Computed values

2H-LiNbS2 (P63/mmc) (-3.6% uniaxial strain along [11-20]) was studied in PBE, where its strain energy per atom equals 12.13 meV per atom and its uniaxial stress (+ tensile, − compressive) equals -6.848 GPa.
Within PBE, cubic Cs2SnI6 (Fm-3m) (-2.25% uniaxial strain along [111]) is found to have a strain energy per atom of 0.932 meV per atom and a uniaxial stress (+ tensile, − compressive) of -0.273 GPa.
Within SevenNet-0 (machine-learned potential), CaF2-type CoSi2 (+2% uniaxial strain along [111], other dimensions held) is found to have a strain energy per atom of 2.716 meV per atom and a uniaxial stress (+ tensile, − compressive) of 3.422 GPa.
monoclinic Ge7C (C2/m) (+2.25% biaxial strain in the (001) plane) was studied in PBEsol (remark: doubtful), where its strain energy per atom equals 10.03 meV per atom.
Within PBE+rVV10L, wurtzite ZnSe (+1% biaxial strain in the (0001) plane) (remark: doubtful: it includes the strain energy of another functional's geometry) is found to have a strain energy per atom of -3.217 meV per atom.
monoclinic CeCu3GaAl (P2/m) (+1.2% biaxial strain in the (010) plane) was studied in PET-OMat-S (machine-learned potential), where its strain energy per atom equals 2.315 meV per atom and its average in-plane stress (tensile positive) equals 1.851 GPa.
Within PBE, trigonal Zn2SSe (P3m1) (+2% uniaxial strain along [11-20]) is found to have a strain energy per atom of 1.965 meV per atom and a uniaxial stress (+ tensile, − compressive) of 1.507 GPa.
rock-salt NaCl (+1.5% uniaxial strain along [111]) was studied in PBEsol, where its strain energy per atom equals 0.321 meV per atom and its uniaxial stress (+ tensile, − compressive) equals 0.483 GPa.
Within PBE, LaYAl2O6 (R32) (-1.2% biaxial strain in the (0001) plane) is found to have a strain energy per atom of 4.619 meV per atom and an average in-plane stress (tensile positive) of -5.523 GPa.
Within PET-OMat-S (machine-learned potential), monoclinic Pb2Ge2Se3Te3 (Cm) (+4.5% uniaxial strain along [010]) is found to have a strain energy per atom of 3.714 meV per atom and a uniaxial stress (+ tensile, − compressive) of 0.935 GPa.
rhombohedral MgZnO2 (R3m) (+2.4% biaxial strain in the (0001) plane) was studied in rigid-ion Morse (force field), where its strain energy per atom equals 9.654 meV per atom and its average in-plane stress (tensile positive) equals 5.309 GPa.
Within PBEsol, orthorhombic SnSi2O6 (C222) (+2.4% uniaxial strain along [010], other dimensions held) is found to have a strain energy per atom of 2.501 meV per atom and a uniaxial stress (+ tensile, − compressive) of 2.372 GPa.
trigonal WMoS3Te (P3m1) (+2.25% shear strain between [1-100] and [0001]) was studied in PET-OMat-S+D3(BJ) (machine-learned potential), where its strain energy per atom equals 0.492 meV per atom and its shear component of the stress tensor equals 0.358 GPa.
Within r2SCAN, 4H-SiC (-2.4% biaxial strain in the (0001) plane, other dimensions held) is found to have a strain energy per atom of 25.14 meV per atom and an average in-plane stress (tensile positive) of -17.01 GPa.
monoclinic Mg2CdZnO4 (Pm) (+2.25% shear strain between [001] and [010]) was studied in PBEsol, where its strain energy per atom equals 0.617 meV per atom and its shear component of the stress tensor equals 0.682 GPa.
orthorhombic CdSeO3 (Pnma) (+0.8% biaxial strain in the (010) plane) was studied in PBE, where its strain energy per atom equals 0.577 meV per atom and its average in-plane stress (tensile positive) equals 0.780 GPa.
monoclinic Y2HfSiO7 (Cm) (+0.5% uniaxial strain along [001]) was studied in LDA, where its strain energy per atom equals 0.078 meV per atom and its uniaxial stress (+ tensile, − compressive) equals 0.470 GPa.
HfZr2TiO8 (Cmm2) (+0.8% biaxial strain in the (001) plane) was studied in PBEsol, where its strain energy per atom equals 1.592 meV per atom and its average in-plane stress (tensile positive) equals 2.722 GPa.
Within GFN1-xTB (tight binding), cubic SnSi3C4 (P-43m) (+0.5% uniaxial strain along [111]) is found to have a strain energy per atom of 0.319 meV per atom and a uniaxial stress (+ tensile, − compressive) of 1.760 GPa.
orthorhombic WMoIr2Co4 (Amm2) (+1.2% shear strain between [001] and [100]) was studied in PET-OMat-S (machine-learned potential), where its strain energy per atom equals 0.715 meV per atom and its shear component of the stress tensor equals 1.475 GPa.
Within PBEsol, Ba2LaCu2TlO7 (Pmm2) (+1% uniaxial strain along [001], other dimensions held) is found to have a strain energy per atom of 0.682 meV per atom and a uniaxial stress (+ tensile, − compressive) of 1.774 GPa.
Within LDA, Ni6GaSn (P-6m2) (+2.4% biaxial strain in the (0001) plane) is found to have a strain energy per atom of 13.26 meV per atom and an average in-plane stress (tensile positive) of 7.609 GPa.
Within PET-OMat-S (machine-learned potential), B20 MnSi (P213) (-1% biaxial strain in the (001) plane) is found to have a strain energy per atom of 2.594 meV per atom and an average in-plane stress (tensile positive) of -3.673 GPa.
tetragonal Pb2WMoO8 (I-4) (+1.5% biaxial strain in the (100) plane) was studied in PET-OMat-S (machine-learned potential), where its strain energy per atom equals 1.609 meV per atom and its average in-plane stress (tensile positive) equals 1.058 GPa.